{"formula": "gaseous BiH2(NEtMe)", "xc": "PBE0-D3(BJ)", "shortest Bi–H bond distance between the central atom and a ligand [angstrom]": 1.788, "longest center-to-ligand Bi-H distance [angstrom]": 1.810, "R(Bi-N), central atom-ligand [angstrom]": 2.153, "intrinsic atomic orbital charge on the central Bi [e]": 0.57, "net atomic charge of the central bismuth atom by Bader partitioning [e]": 1.06}
{"formula": "gaseous BiH2(NiPr2)", "xc": "PBE0-D3(BJ)", "shortest Bi–H bond distance between the central atom and a ligand [angstrom]": 1.790, "longest center-to-ligand Bi-H distance [angstrom]": 1.808, "R(Bi-N), central atom-ligand [angstrom]": 2.136, "intrinsic atomic orbital charge on the central Bi [e]": 0.57, "net atomic charge of the central bismuth atom by Bader partitioning [e]": 1.07}